{"formula": "RaO", "sg": "Fm-3m", "xc": "DFT-r2SCAN", "formation energy [eV/atom]": -2.5}
{"formula": "Hg8Cd7PdO16", "sg": "C2/m", "xc": "DFT-HSE06", "formation energy [eV/atom]": -0.6}
{"formula": "AlNbPt", "sg": "Cmcm, orthorhombic", "xc": "DFT-r2SCAN", "formation energy [eV/atom]": -0.8}
{"formula": "Ge2Hf", "sg": "P6_222, hexagonal", "xc": "r2SCAN+rVV10", "formation energy [eV/atom]": -0.5}
{"formula": "As4S29", "sg": "P1, triclinic", "xc": "r2SCAN+rVV10", "formation energy [eV/atom]": 0.0}
{"formula": "N6OZr6", "sg": "R3m, rhombohedral", "xc": "DFT-r2SCAN", "formation energy [eV/atom]": -2.0}
{"formula": "Ba5HfIn3O18Ta3", "sg": "P-1, triclinic", "xc": "DFT-r2SCAN", "formation energy [eV/atom]": -3.0}
{"formula": "Ga3La3O12Sb2", "sg": "Ia-3d, cubic", "xc": "DFT-r2SCAN", "formation energy [eV/atom]": -2.5}
{"formula": "2H-AlCuO2", "sg": "P6_3/mmc, hexagonal", "xc": "DFT-HSE06", "formation energy [eV/atom]": -2.2}
{"formula": "Ti3AlGeSi4", "sg": "I41/amd", "xc": "DFT-r2SCAN", "formation energy [eV/atom]": -0.5}
{"formula": "TiRu3O8", "sg": "Immm", "xc": "DFT-r2SCAN", "formation energy [eV/atom]": -1.7}
{"formula": "orthorhombic CuO2Sr", "xc": "DFT-r2SCAN", "formation energy [eV/atom]": -1.9}
{"formula": "C2Hf3N3Ti3", "sg": "Cm, monoclinic", "xc": "DFT-PBEsol", "formation energy [eV/atom]": -1.4}
{"formula": "BaBiBrI2Sr2", "sg": "P4/mmm, tetragonal", "xc": "DFT-r2SCAN", "formation energy [eV/atom]": -1.8}
{"formula": "IrNa4O5", "sg": "I4, tetragonal", "xc": "DFT-r2SCAN", "formation energy [eV/atom]": -1.4}
{"formula": "CeCo2P2", "sg": "I4/mmm, tetragonal", "xc": "DFT-r2SCAN", "formation energy [eV/atom]": -1.0}
{"formula": "Mg3CTe", "sg": "Pm-3m", "xc": "r2SCAN+rVV10", "formation energy [eV/atom]": -0.4}
{"formula": "AlSc3", "sg": "P4/mmm, tetragonal", "xc": "DFT-r2SCAN", "formation energy [eV/atom]": -0.2}
{"formula": "Mg15RuS16", "sg": "Im-3m, cubic", "xc": "r2SCAN+rVV10", "formation energy [eV/atom]": -1.6}
{"formula": "LiO16Pt14Tc", "sg": "P-1, triclinic", "xc": "DFT-r2SCAN", "formation energy [eV/atom]": -0.6}
{"formula": "Bi2CdS4", "sg": "Fd-3m, cubic", "xc": "r2SCAN+rVV10", "formation energy [eV/atom]": -0.5}
{"formula": "FeGe", "sg": "P6_3/mmc, hexagonal", "xc": "DFT-r2SCAN", "formation energy [eV/atom]": 0.0}
{"formula": "Mn2RuV5", "sg": "P4/mmm, tetragonal", "xc": "DFT-r2SCAN", "formation energy [eV/atom]": -0.2}
{"formula": "LuPtAl", "sg": "Pnma", "xc": "DFT-r2SCAN", "formation energy [eV/atom]": -1.3}